First-principles data

Within GGA-PBEsol, a Ge substitutional on N (Ge_N) in ZnBa₃N₂O in P4/mmm (1 of 8 replaced) (remark: doubtful: the moment doesn't fit the electron count, so bands are partly filled on this k-mesh) is found to have a net spin magnetisation per cell of 0.598 μB and a largest atomic spin magnetic moment of 0.090 μB. Within r²SCAN, the (311) facet of ThS₂ in Fm3̄m (11.9 Å thick film) is found to have an ionisation energy of 5.63 eV. A Sb substitutional on Te (Sb_Te) in Ra₂TeF₂ in I4/mmm (1 of 5 replaced) was studied in r²SCAN, where its lattice constant a equals 4.500 Å, its unit-cell parameter c equals 14.55 Å and its change in average atomic volume equals 0.706 %. Within MACE-MPA-0 (machine-learned potential), a Pt substitutional on Pd (Pt_Pd) in InAgAuPd in I4̄m2 (1 of 8 replaced) is found to have a substitutional energy of 0.23 eV. Al substituting for Zn in Au2ZnAt4 in P-42m (1 in 4) was studied in mBEEF, where its calculated widest gap in the density of states around E_F equals 0.511 eV and its calculated electronic gap between occupied and empty levels equals 0.000 eV. NiRh₃ in I4/mmm was studied in PET-OMat-S (machine-learned potential), where its formation energy equals 0.02 eV/atom. Within SCAN+rVV10, TiHf2NbO8 in Pmm2 is found to have a DOS near E_F (about ±0.4 eV) of 0.133 states/eV per atom. A P substitutional on C (P_C) (site 2 of 8) in NbTa₄Hf₃C₈ in Cm (1 of 24 replaced) was studied in r²SCAN, where its substitutional energy equals 1.30 eV.